Computed values

r²SCAN predicts that LiMgHg (I4mm, No. 107) has a total magnetic moment per atom of 0.0 μ_B/atom. r²SCAN gives Sc16O21 (P-1, No. 2) an average volume per atom of 12 Å3/atom.